r²SCAN gives tetragonal Cu10Mn2S13Sb4 (No. 121) a conduction-band effective mass parallel to the ab plane of 0.68 m0 and an electron m* (∥ c) of 2.7 m0.
r²SCAN gives monoclinic Ti3C2 (titanium carbide) (No. 12) a minimum titanium–carbon bond distance d_min of 2.09 Å.
r²SCAN predicts that tetragonal Ta6WRh intermetallic (No. 139) has a volume of 17 Å3/atom.
r²SCAN gives Sr2Rh3IrGa4 (P-4m2) an energy width ΔE of the hyperbolic window of 0.00 eV and a mean imaginary dielectric constant ε₂ due to interband transitions at wavelengths of 800 to 2500 nm of 39.
r²SCAN gives orthorhombic Zr6NiIr5 intermetallic (No. 71) a Fermi-level DOS projected onto Zr 4d orbitals (per eV per Zr atom) of 0.63, a Fermi-level DOS projected onto Ni 3d orbitals (per eV per Ni atom) of 0.32 and a Fermi-level DOS projected onto Ir 5d orbitals (per eV per Ir atom) of 0.46.
r²SCAN gives orthorhombic Ti6Ru5Ga intermetallic (No. 71) a L* of 80, an a* of 0.00, a CIELAB yellow-blue coordinate b* of -1 and a metric chroma C*ab of 1.
r²SCAN predicts that FeAl3 (P42/mnm) has an energy above hull (E_hull) of 19 meV/atom, a cohesive energy of 4.07 eV/atom and a density ρ of 3.73 g cm⁻³. When FeAl3 (monoclinic, C2/m) is measured, the density is 3.95 g/cm³.
r²SCAN predicts that V5Mn6Ge (Cmmm) has a number of electrons in occupied 4p states per Ge atom of 3.5 and a germanium 4p band centre (filled states only, Fermi level at zero) of -4.03 eV.
r²SCAN+rVV10 predicts that orthorhombic AuBa5OP2 (No. 36) has a modulus of rigidity of 12.2 GPa, a Young modulus of 32.7 GPa, a Poisson ratio (ν) of 0.34, a density ρ of 5.79 g cm⁻³, a bulk modulus −V(∂P/∂V) of 32.3 GPa and a universal elastic anisotropy index of 2.5.
r²SCAN+rVV10 gives trigonal Ca(SCN)2·4H2O (No. 154) a me* of 0.82 m0.
r²SCAN gives orthorhombic LaPdCd2 intermetallic (No. 63) a λ at the reflectance dip of 720 nm and a R_min at the reflectivity dip of 51 %.
r²SCAN gives Cs2RbSnF6 (R-3m) a minimum tin–fluorine bond distance d_min of 1.97 Å, a minimum rubidium–fluorine bond distance d_min of 2.67 Å and a minimum cesium–fluorine bond distance d_min of 2.87 Å.
r²SCAN+rVV10 gives Rb3Ce3YS8 (R-3m) a minimum yttrium–sulfur bond distance d_min of 2.76 Å, a minimum cerium–sulfur bond distance d_min of 2.81 Å and a minimum rubidium–sulfur bond distance d_min of 3.33 Å.
r²SCAN gives tetragonal PdPt2Cu5 intermetallic (No. 139) a number of electrons in occupied 4d states per Pd atom of 9.5, a palladium 4d band centre (filled states only, Fermi level at zero) of -2.74 eV, a number of electrons in occupied 5d states per Pt atom of 9.2, a platinum 5d band centre (filled states only, Fermi level at zero) of -3.12 eV, a number of electrons in occupied 3d states per Cu atom of 9.8 and a copper 3d band centre (filled states only, Fermi level at zero) of -2.35 eV.
r²SCAN predicts that PbCeV2O8 (I-4m2) has a number of electrons in occupied 4f states per Ce atom of 0.9, a barycentre of the filled part of the Ce 4f band referenced to the valence band edge Ev of -2.22 eV, a number of electrons in occupied 3d states per V atom of 2.9, a barycentre of the filled part of the V 3d band referenced to the valence band edge Ev of -3.89 eV, a number of electrons in occupied 2p states per O atom of 4.7 and a barycentre of the filled part of the O 2p band referenced to the valence band edge Ev of -2.92 eV.
r²SCAN+rVV10 gives triclinic C13H15N3O2S (No. 2) a ∂Eg/∂p of -66.1 meV/GPa, a computed volumetric deformation potential of the energy gap of 0.93 eV, a computed aV (lowest direct gap) of 0.76 eV and a bulk modulus −V(∂P/∂V) of 14.1 GPa.